Calculated properties

When RbTlSe (R3m) is calculated with MACE-MPA-0 (machine-learned potential) (remark: without LO-TO splitting), the highest-frequency Γ mode without LO–TO splitting is 116 cm-1.

When Sr2CuZnO4 (P4/mmm) (+2% biaxial strain in the (001) plane, other dimensions held) is calculated with DFT (PBEsol) (remark: without LO-TO splitting), the highest-frequency Γ mode without LO–TO splitting is 741 cm-1.

We ran PET-OMat-S (machine-learned potential) on HgNiRhSc (F-43m) (remark: without LO-TO splitting) and found that its highest-frequency Γ mode without LO–TO splitting is 201 cm-1.

When ordered Zr2Ge0.5Si0.5 (I422) (-1.5% biaxial strain in the (100) plane) is calculated with HSE06 hybrid DFT (remark: without LO-TO splitting), the highest-frequency Γ mode without LO–TO splitting is 335 cm-1.

When TaMo2N (Cmmm) is calculated with r2SCAN meta-GGA (remark: without LO-TO splitting), the highest-frequency Γ mode without LO–TO splitting is 610 cm-1.

When ordered Mg0.5Cd0.5O (I-42d) is calculated with SevenNet-0 (machine-learned potential) (remark: without LO-TO splitting), the highest-frequency Γ mode without LO–TO splitting is 507 cm-1.

We ran HSE06 hybrid DFT on SnTaV2 (Cmcm) (-1.5% biaxial strain in the (001) plane) (remark: without LO-TO splitting) and found that its highest-frequency Γ mode without LO–TO splitting is 306 cm-1.

When SnHfSi2O8 (Cmmm) is calculated with DFT (PBEsol) (remark: without LO-TO splitting), the highest-frequency Γ mode without LO–TO splitting is 847 cm-1.